Calculated properties

Crystal & Symmetry & Method & Remark & Result \\
\hline
tetragonal TiRh & - & PET-OMat-S (machine-learned potential) & - & shear modulus (Hill average) 53.61 GPa; Young's modulus (Hill average) 146.6 GPa; elastic constant C11 272.1 GPa; elastic constant C12 126.4 GPa; elastic constant C13 156.5 GPa; elastic constant C33 237.7 GPa \\
orthorhombic YInRu$_{2}$O$_{7}$ & #74 & SevenNet-l3i5 (machine-learned potential) & not the ground state & shear modulus (Hill average) 63.88 GPa; Young's modulus (Hill average) 170.0 GPa; Poisson's ratio (Hill average) 0.331; longitudinal speed of sound in a polycrystal 6.232 km/s; transverse speed of sound in a polycrystal 3.133 km/s; elastic Debye temperature 456.8 K \\
monoclinic IrGe$_{2}$ & #12 & MACE-MPA-0 (machine-learned potential) & - & shear modulus (Hill average) 60.19 GPa; Young's modulus (Hill average) 159.4 GPa; Poisson's ratio (Hill average) 0.324; longitudinal speed of sound in a polycrystal 4.577 km/s; transverse speed of sound in a polycrystal 2.334 km/s; elastic Debye temperature 303.4 K \\
orthorhombic Ga$_{5}$Al$_{3}$AsSb$_{7}$ & #25 & PET-OMAD-S (machine-learned potential) & - & shear modulus (Hill average) 28.21 GPa; Young's modulus (Hill average) 71.47 GPa; Poisson's ratio (Hill average) 0.267; Vickers hardness (empirical estimate) 4.259 GPa; longitudinal speed of sound in a polycrystal 4.196 km/s; transverse speed of sound in a polycrystal 2.366 km/s \\
cubic RaCaScPO$_{6}$ & #216 & PET-MAD-S 1.6 (machine-learned potential) & - & shear modulus (Hill average) 67.28 GPa; Young's modulus (Hill average) 179.2 GPa; elastic constant C11 301.1 GPa; elastic constant C12 115.9 GPa; elastic constant C44 54.20 GPa; Poisson's ratio (Hill average) 0.332 \\
SrH2S2 & P-3m1 & vdW-DF & - & shear modulus (Hill average) 7.35 GPa; Young's modulus (Hill average) 19.19 GPa; elastic constant C11 36.12 GPa; elastic constant C12 20.78 GPa; elastic constant C13 9.54 GPa \\
trigonal Nb$_{3}$Cr$_{2}$Mo$_{4}$ & #164 & PBEsol & - & shear modulus (Hill average) 95.55 GPa; Young's modulus (Hill average) 252.9 GPa; elastic constant C11 363.0 GPa; elastic constant C12 166.3 GPa; elastic constant C13 187.7 GPa; elastic constant C33 337.5 GPa \\
rhombohedral Zr$_{2}$V$_{2}$C$_{3}$ & #160 & PET-OMAD-S (machine-learned potential) & - & shear modulus (Hill average) 57.26 GPa; Young's modulus (Hill average) 155.6 GPa; elastic constant C11 358.1 GPa; elastic constant C12 99.88 GPa; elastic constant C13 105.0 GPa; elastic constant C33 316.2 GPa \\
Nb2Mn & P-3m1 & PET-OMat-S (machine-learned potential) & - & shear modulus (Hill average) 58.42 GPa; Young's modulus (Hill average) 158.8 GPa; elastic constant C11 259.1 GPa; elastic constant C12 147.9 GPa; elastic constant C13 157.6 GPa; elastic constant C33 247.2 GPa \\
Zr2NiSbP & P63/mmc & MACE-MPA-0 (machine-learned potential) & - & shear modulus (Hill average) 66.95 GPa; Young's modulus (Hill average) 172.5 GPa; elastic constant C11 229.4 GPa; elastic constant C12 94.33 GPa; elastic constant C13 102.4 GPa; elastic constant C33 172.9 GPa \\
Co3AgAl4 & Im-3m & r2SCAN & doubtful & shear modulus (Hill average) 90.95 GPa; Young's modulus (Hill average) 227.3 GPa; elastic constant C11 227.4 GPa; elastic constant C12 113.2 GPa; elastic constant C44 124.2 GPa; Poisson's ratio (Hill average) 0.250 \\
orthorhombic Fe$_{5}$Al$_{2}$Si & #69 & PET-OMat-S (machine-learned potential) & - & shear modulus (Hill average) 110.3 GPa; Young's modulus (Hill average) 273.1 GPa; Poisson's ratio (Hill average) 0.237; longitudinal speed of sound in a polycrystal 6.906 km/s; transverse speed of sound in a polycrystal 4.052 km/s; elastic Debye temperature 598.5 K \\